We ran PBEsol on HSE06 geometries on Os at the Ti position in rutile (titanium dioxide) (charge 0, spin 1, about D2h symmetry, nucleus: Os with 6 O at 1.95 to 2.01 Å, part of the defect and with the most spin) (remark: transition-metal guests' couplings missed their lab check; the orbital term is left out, and may be large; the isotropic part lacks core polarization) and found that its ¹⁸⁹Os anisotropic hyperfine parameter b (A∥ = a + 2b) is 33.7 MHz.
We ran DD-PBE0 on HSE06 geometries on Os at the Sn position in rutile tin dioxide [P4_2/mnm] (charge +1, spin 3/2, about D2h symmetry, nucleus: Os with 6 O at 1.96 to 1.98 Å, part of the defect and with the most spin) (remark: transition-metal guests' couplings missed their lab check; the orbital term is left out, and may be large; the isotropic part lacks core polarization) and found that its ¹⁸⁹Os anisotropic hyperfine parameter b (A∥ = a + 2b) is 2.40 MHz.